First-principles data

Cu6GeZn (P-6m2), +1% strain applied along the [0001] axis; DFT (PBEsol); avg. transverse strain εT -0.254 %
S5TaV (Pm); DFT (PBE); magnetic moment 0.03 μB/atom